PtPaGe in P-6m2 by DFT (r2SCAN) => formation energy per atom -0.95 eV/atom
TiBrClF in P42mc by r2SCAN+rVV10 => D_calc 3.48 g/cc, cohesive energy of the solid 4.53 eV/atom
FeMnO3 in P-1 by r2SCAN+U => formation energy per atom -1.84 eV/atom
manganese metatitanate (MnTiO3) in R3c by r2SCAN+U => largest altermagnetic band splitting 0.08 eV, stabilization energy of the best altermagnetic state over the best non-altermagnetic state 1.1 meV per magnetic atom
Ag2Cs2Cl5 in P4/mmm by r2SCAN+rVV10 => formation energy per atom -1.45 eV/atom
BeGdB in P63/mmc by DFT (r2SCAN) => net magnetization 2.47 μ_B/atom
ReNiBi2LaO9 in P21 by a learned potential, on a structure that the potential relaxed and DFT didn't => MLIP-relaxed volume (no DFT relaxation) 13.37 Å^3/atom, MLFF formation energy E_form of the MLFF-optimised structure without DFT re-optimisation -1.857 eV/atom, ML-potential decomposition energy (negative if stable, structure relaxed by the potential and not by DFT) 11 meV/atom
W9B4P4 in P-4m2 by DFT (r2SCAN) => D_calc 14.11 g/cc, formation energy ΔEcp relative to the most competing phases 94 meV/atom, cohesive energy of the solid 6.76 eV/atom, density of states at the Fermi energy 0.44 per eV per atom
AuCuCs2H6 in I4/mmm by DFT (r2SCAN) => D_calc 4.94 g/cc, formation energy ΔEcp relative to the most competing phases 35 meV/atom, cohesive energy of the solid 2.43 eV/atom
MnVSi4 in P4/mmm, without spin polarization by DFT (PBE) => formation energy per atom -0.37 eV/atom
SbNH3Cl5 in P1 by r2SCAN+D4 => D_calc 2.40 g/cc
GaAlTe2 in P-6m2 by r2SCAN+D4 => mean atomic volume 31.1 Å^3/atom
Fe2CaSrO5 in Cc by r2SCAN+U => net magnetization 0.00 μ_B/atom
SnIn5Ni2 in P-4m2 by DFT (r2SCAN) => shear modulus 25 GPa, Young's modulus of elasticity 66 GPa
Cs2AgCuCl5 in P4/mmm by DFT (r2SCAN) => D_calc 3.81 g/cc, cohesive energy of the solid 3.06 eV/atom, density of states at the Fermi energy 0.031 per eV per atom
sodium tetraselenophosphate (Na3PSe4) in P-43m by HSEsol => formation energy per atom -0.82 eV/atom
WTiBaN4 in I-4 by hybrid DFT (HSE06) => theoretical band gap 3.01 eV
NaBa2LuO2(O2)2 in C2 by DFT (r2SCAN) => mean atomic volume 15.5 Å^3/atom
B2 AlPt in Pm-3m by DFT (PBE) => formation energy per atom -0.92 eV/atom [measured: AlPt (P213): formation enthalpy -47.95 kcal/mol (298 K)]
TaAu3Se4 in P-43m by r2SCAN+rVV10 => bulk modulus 35 GPa
MnHgRb2Cl6 in Fm-3m by r2SCAN+U => theoretical band gap 1.05 eV
AlEu2Ge2 in P4/mbm by DFT (r2SCAN) => bulk modulus 58 GPa
ScMgS2 in P-3m1 by DFT (r2SCAN) => formation energy per atom -1.80 eV/atom
GdRu6As4 in P-6m2 by DFT (r2SCAN) => D_calc 10.44 g/cc, formation energy ΔEcp relative to the most competing phases 13 meV/atom, cohesive energy of the solid 5.33 eV/atom, density of states at the Fermi energy 0.43 per eV per atom
RhTiGe in P-62m by DFT (r2SCAN) => theoretical band gap 0.00 eV
GaPtZr in P-62c by DFT (PBE) => mean atomic volume 17.8 Å^3/atom
Be2Pt3Tb in P6/mmm by DFT (PBE) (remark: 4f levels left out) => theoretical band gap 0.00 eV
RuRe3Y2 in R-3m by DFT (r2SCAN) => mean atomic volume 18.4 Å^3/atom
Cs3P7 in Cm by r2SCAN+rVV10 => net magnetization 0.00 μ_B/atom
WCrF6 in P312 by r2SCAN with spin-orbit coupling, self-consistent => MCA constant K from self-consistent r2SCAN calculations -11.74 MJ/m³, MAE per magnetic atom (r2SCAN, self-consistent) -3.609 meV
Ca2CrCl6 in P312 by the learned potential PET-OMATPES, at its own relaxed structure and not DFT's => volume V after geometry optimisation with a machine-learned force field 37.65 Å^3/atom, formation energy from a machine learning potential at its own optimized geometries -2.180 eV/atom, ΔE_MLIP vs. competing phases (all phases MLIP-relaxed) 129 meV/atom
plumbous iodide (PbI2) in P42/nmc by DFT (PBE) => formation energy per atom -0.56 eV/atom [measured: PbI2 (trigonal, P-3m1): formation enthalpy -175.5 kJ/mol (298 K)]